r2SCAN with a full core hole gives an O atom (neighbours Zn at 1.86 Å (which has 3 O), In at 2.03 Å (4 O), In at 2.19 Å (6 O); 2.82 Å from the defect) at an O vacancy (charge +2; the missing O was bonded to 2 In and 1 Ga; nearest metals In at 2.4 Å, In at 2.5 Å, Ga at 2.9 Å, Ga at 3.0 Å and Zn at 3.1 Å) in a-InGaZnO4 at a low density of 5.53 g/cm³ (1 eV broadening, energy scale calibrated to ZnO's measured peak) (remark: such values missed their lab check; a learned potential made the glass) a leading-edge position of the O K-edge XAS at σ_abs = 0.25 Mb of 530.48 eV, an absorption-weighted mean photon energy ⟨E⟩ at the O K edge from 528 to 548 eV of 538.27 eV, an O K-edge XANES peak energy (peak 1 of 3) of 530.9 eV, an O K-edge absorption peak energy (2nd of 3 peaks) of 534.6 eV and a photon energy at the 3rd of 3 O K-edge absorption maxima of 544.1 eV.